3C-carborundum, Co dopant on a Si site, net spin 3 μB at charge 0 and 4 μB at charge -1, in a metastable form at charge 0 | HSE06 + one-dimensional multiphonon theory (remark: the spin is unsure; from an extrapolated curve; other routes probably dominate; such values missed their lab check badly, and real capture can be far faster) | direct multiphonon capture cross-section at 300 K (hole capture at charge -1): 9.4e-17 cm² | direct multiphonon capture cross-section at 150 K (hole capture at charge -1): 1.4e-16 cm² | direct multiphonon capture cross-section at 450 K (hole capture at charge -1): 1e-16 cm² | direct multiphonon capture coefficient at 300 K (hole capture at charge -1): 8.4e-10 cm³/s | activation energy of the capture cross-section near 300 K (hole capture at charge -1): 0.00 eV
monoclinic gallium sesquioxide, Ir dopant on a Ga site, on the Ga site with 6 O neighbours at a mean 2.00 Å, net spin 1 μB at charge +1 and 0 μB at charge 0 | HISS + one-dimensional multiphonon theory with HSE06 coupling (remark: other routes probably dominate; such values missed their lab check badly, and real capture can be far faster) | direct multiphonon capture cross-section at 300 K (electron capture at charge +1): 1.1e-22 cm²
w-aluminium nitride, Be dopant on an Al site neighboring a N vacancy, net spin 0 μB at charge +2 and 1 μB at charge +1 | HSE06 + one-dimensional multiphonon theory (remark: such values missed their lab check badly, and real capture can be far faster) | direct multiphonon capture cross-section at 300 K (hole capture at charge +1): 5.1e-20 cm² | direct multiphonon capture cross-section at 150 K (hole capture at charge +1): 5.8e-21 cm² | direct multiphonon capture cross-section at 450 K (hole capture at charge +1): 1.4e-19 cm² | direct multiphonon capture coefficient at 300 K (hole capture at charge +1): 4.7e-13 cm³/s | activation energy of the capture cross-section near 300 K (hole capture at charge +1): 0.07 eV
m-zirconium(IV) oxide, Ga dopant on a Zr site, net spin 2 μB at charge +1 and 1 μB at charge 0, in a metastable form at charge +1 | r2SCAN + one-dimensional multiphonon theory with HSE06 coupling (remark: the same atoms are lower as another defect; one charge would lose its carrier to a band; the host also self-traps holes; from an extrapolated curve; such values missed their lab check badly, and real capture can be far faster) | direct multiphonon capture cross-section at 300 K (hole capture at charge 0): 2.8e-17 cm²